Computed values

Within r²SCAN, a BeZrN2(11-20) slab (space group P3m1) is found to have a specific surface energy of 1.4 J/m2. CsAg2PaTe2S2 (space group C2/m) was studied in r²SCAN, where its magnetic moment equals 0.0 Bohr magnetons per atom. The (111) surface of HfTaRu2 (space group Fm-3m) was studied in r²SCAN, where its specific surface energy equals 2.5 J/m2. Within r²SCAN+rVV10, BaSrCuH5 (space group Ama2) is found to have a calculated density of 4.09 g cm⁻³, a decomposition energy (negative if stable) of -2 meV atom⁻¹ and a cohesive energy of 3.03 eV/atom. Within r²SCAN, double perovskite Ba2YSbO6 (space group Fm-3m) is found to have a calculated density of 6.44 g cm⁻³, a decomposition energy (negative if stable) of -110 meV atom⁻¹ and a cohesive energy of 5.73 eV/atom. Y2S3 (space group Pnma) was studied in r²SCAN+rVV10, where its magnetic moment equals 0.0 Bohr magnetons per atom. Ni5Ir2Al5GeSi2 (space group R3m) was studied in r²SCAN, where its shear modulus of elasticity equals 53 GPa and its E-modulus equals 144 GPa. Na4CuAgBi2 (space group C2/m) was studied in HSE06, where its theoretical band-gap energy equals 0.8 eV. Within r²SCAN, a Sm2Th2UO10(01-15) slab (space group R-3m) (on: anion) is found to have an E_ads(H) on an anion of -1.35 eV. Y10Pt5Bi (space group Aea2) was studied in r²SCAN, where its magnetic moment equals 0.0 Bohr magnetons per atom. Within r²SCAN, Ti5Re21Si3 (space group R3m) is found to have an E_f of -0.3 eV/atom. Lu2Ti2N3 (space group R-3m) was studied in r²SCAN, where its bulk modulus B0 equals 187 GPa. LiZn2Ta2F15 (space group P3c1) was studied in r²SCAN, where its mean atomic volume equals 13 Å3/atom. Within r²SCAN+rVV10, Cu2SiSe3 (space group Cmc21) is found to have an E_f of -0.3 eV/atom. HgAsO3I (space group R-3) was studied in r²SCAN+rVV10, where its magnetic moment equals 0.0 Bohr magnetons per atom. namansilite (NaMnSi2O6) was studied in HSE06, where its theoretical smallest direct gap equals 3.00 eV. Within r²SCAN, a Cu12Si(3 2 1) slab (space group Im-3) is found to have a specific surface energy of 1.7 J/m2. Within r²SCAN+rVV10, CsTb5S8 (space group C2/m) is found to have a calculated density of 5.17 g cm⁻³ and a decomposition energy (negative if stable) of 30 meV atom⁻¹. Within r²SCAN, Mg15Te4Se11 (space group P3m1) is found to have an E_f of -1.3 eV/atom. NaTaO2(SO4) (space group I4/mcm) was studied in r²SCAN, where its E_f equals -2.2 eV/atom. Within HSE06, La2Pd3O9 (space group I23) is found to have a theoretical smallest direct gap of 2.92 eV. KBe6IBr12 (space group R-3) was studied in r²SCAN+rVV10, where its magnetic moment equals 0.0 Bohr magnetons per atom. The (112) surface of K3ZnH5 (space group I4/mcm) was studied in r²SCAN (remark: perhaps lowered by a distortion), where its specific surface energy equals 0.3 J/m2. Within r²SCAN, CsLiTi2Ir11Sb2 (space group P4/mmm) is found to have a calculated density of 14.06 g cm⁻³, a decomposition energy (negative if stable) of 76 meV atom⁻¹, a cohesive energy of 6.05 eV/atom and an electronic density of states at the Fermi level N(EF) of 0.65 per eV per atom.